DFT results

formula & symmetry & case & theory & remark & vacuum work function [eV] \\
\hline
Mo-Ru-Al compound MoRu$_6$Al$_5$ & #71 & (001) facet, t$_{film}$ = 12.7 Å & LDA & - & 4.77 \\
WCuAl & P3112 & (11-20) surface, 8.8 Å film & HSE06 & - & 4.41 \\
Ta-W compound Ta$_5$W$_3$ & #123 & (110) facet, t$_{film}$ = 11.4 Å & r2SCAN+SOC & - & 4.86 \\
Pt-Zn-Ga compound Pt$_5$Zn$_4$Ga & #123 & (101) facet, t$_{film}$ = 8.4 Å & rev-vdW-DF2 & doubtful: the cells may differ in a second way, such as a distortion that only some of them made, so their differences needn't come from the stated change & 5.09 \\
V-Mn-Ru-Zn compound VMnRuZn & #216 & (110) facet, t$_{film}$ = 6.2 Å & PBEsol & doubtful & 4.73 \\
Mg-Cu compound MgCu$_5$ & #12 & (110) facet, t$_{film}$ = 10.0 Å & WC & - & 4.36 \\
vanadium molybdenum antimonide V$_3$Mo$_3$Sb$_2$ & #155 & (10$\bar{1}$0) facet, t$_{film}$ = 8.1 Å & HSE06 & - & 4.04 \\
Ca-Ni-Ga compound CaNiGa$_2$ & #63 & (001) facet, t$_{film}$ = 10.3 Å & r2SCAN & - & 4.15 \\
Pt-Au-Cu compound Pt$_3$Au$_2$Cu$_4$ & #12 & (100) facet, t$_{film}$ = 16.0 Å & PBEsol & - & 4.98 \\
La$_6$CN$_2$ (110) surface & #2 & t$_{film}$ = 9.3 Å & HISS & doubtful: the cells may differ in a second way, such as a distortion that only some of them made, so their differences needn't come from the stated change & 2.59 \\
iron palladium phosphide FePdP & #129 & (100) facet, t$_{film}$ = 9.0 Å & PBEsol & - & 4.75 \\
Ag-Cu compound Ag$_4$Cu & #15 & (110) facet, t$_{film}$ = 8.7 Å & r2SCAN & - & 4.21 \\
Ba-Au compound Ba$_3$Au & #166 & (11$\bar{2}$0) facet, t$_{film}$ = 9.2 Å & MVS & - & 2.33 \\
tungsten titanium oxide WTi$_2$O$_6$ & - & (10$\bar{1}$0)-oriented film, thickness t ≈ 13 Å (ordered-cell indices), Nb substitution at the outermost Ti sites & PBEsol & - & 3.36 \\
Nb-Ir-Cu-Al compound NbIrCuAl & #216 & (110) facet, t$_{film}$ = 6.5 Å & LDA & - & 4.58 \\
barium calcium bismuth oxide Ba$_2$CaBiO$_6$ & #148 & (11$\bar{2}$0) facet, t$_{film}$ = 12.3 Å & r2SCAN+D3(BJ) & - & 6.20 \\